Cu(CF3C(O)CC(CF3)O)(hfac) adsorbed on Al/Cu-terminated θ-CuAl2(101), hfac: hexafluoroacetylacetonate
functional: r2SCAN+rVV10//rev-vdW-DF2
remark: the same calculation in rev-vdW-DF2 missed its lab check; the surface itself rearranges
formation energy (against Cu(s), H2O(g), CH4(g), HF(g) and H2(g)): 18.89 eV

interstitial O near the interface of amorphous Al2O3 on β-Ga2O3(-201), 0.7 Å into the β-Ga2O3 from interface 1, bonded to 1 Al + 1 Ga + 1 O at charge +1, bonded to 3 Al at charge -2, Fermi level at the VBM of β-Ga2O3, against O2 molecules
functional: HISS
remark: one site in one model; not checked against measurements
formation energy (charge +1): -0.08 eV
formation energy (charge 0): 1.69 eV

SiCl2OCH3 adsorbed on Si-terminated HfSi(210) (axes b < c < a)
functional: RPBE//rev-vdW-DF2
remark: the same calculation in rev-vdW-DF2 missed its lab check
formation energy (against CH4(g), H2O(g), SiH4(g), HCl(g) and H2(g)): -1.68 eV

H_i in the interfacial region of GeO2 on Ge(001), 0.3 Å into the amorphous GeO2 from interface 2, bonded to 1 O at charge +1, bonded to 1 O at charge -1, Fermi level at the VBM of Ge, against H2 molecules
functional: r²SCAN
remark: one site in one model; includes a wider rearrangement of the stack; the H stays a proton, with its electrons on the stack's own atoms; not checked against measurements
formation energy (charge -1): 0.98 eV

OOH on Ru(0001) in the presence of preadsorbed EtCp (1.9 ligands/nm²), 1.59 nm² surface supercell
functional: RPBE//rev-vdW-DF2
remark: the same calculation in rev-vdW-DF2 missed its lab check on clean surfaces; an adsorbed state may be short-lived
formation energy (against H2O(g) and H2(g)): 3.56 eV

CNH adsorbed on Al/Ru-terminated RuAl(110)
functional: RPBE//rev-vdW-DF2
remark: the same calculation in rev-vdW-DF2 missed its lab check
formation energy (against CH4(g), NH3(g) and H2(g)): 1.91 eV

Co(tmeda)Cl adsorbed on Co/Si-terminated CoSi2(110), tmeda: tetramethylethylenediamine
functional: r2SCAN+rVV10//rev-vdW-DF2
remark: the same calculation in rev-vdW-DF2 missed its lab check; some starts fell apart, so it may be short-lived
formation energy (against Co(s), CH4(g), NH3(g), HCl(g) and H2(g)): 3.65 eV

CH2OH adsorbed on the Mo(110) surface precovered with 6.2 × 10^14 I atoms/cm², 1.12 nm² surface supercell
functional: optB88-vdW//rev-vdW-DF2
remark: the same calculation in rev-vdW-DF2 missed its lab check on clean surfaces
formation energy (against CH4(g), H2O(g) and H2(g)): 1.30 eV
change in adsorption energy from the clean surface (positive if weaker): 0.82 eV

CH3COH adsorbed on Pt(111)
functional: r2SCAN+rVV10//rev-vdW-DF2
remark: the same calculation in rev-vdW-DF2 missed its lab check
formation energy (against CH4(g), H2O(g) and H2(g)): 1.24 eV

Al(CH3)(ads) on Rh(100)
functional: optB88-vdW//rev-vdW-DF2
remark: the same calculation in rev-vdW-DF2 missed its lab check
formation energy (against Al(s), CH4(g) and H2(g)): -1.85 eV

IrH(PF3)3 adsorbed on the Ir(111) surface precovered with 5.0 × 10^14 P atoms/cm², 1.61 nm² surface supercell
functional: r2SCAN+rVV10//rev-vdW-DF2
remark: the same calculation in rev-vdW-DF2 missed its lab check on clean surfaces
formation energy (against Ir(s), HF(g), PH3(g) and H2(g)): -7.64 eV
change in adsorption energy from the clean surface (positive if weaker): 1.96 eV

interstitial O near the interface of orthorhombic Hf0.5Zr0.5O2(100) on amorphous Al2O3, 0.6 Å into the orthorhombic Hf0.5Zr0.5O2 from interface 1, bonded to 1 Al + 1 Hf + 1 O + 1 Zr at charge +2, bonded to 1 Al + 1 Hf + 1 Zr at charge -2, Fermi level at the VBM of orthorhombic Hf0.5Zr0.5O2, against O2 molecules
functional: r²SCAN
remark: one site in one model; the defect moves or rebonds away from this site; not checked against measurements
formation energy (charge +2): 0.05 eV
formation energy (charge -1): 2.82 eV
formation energy (charge -2): 4.26 eV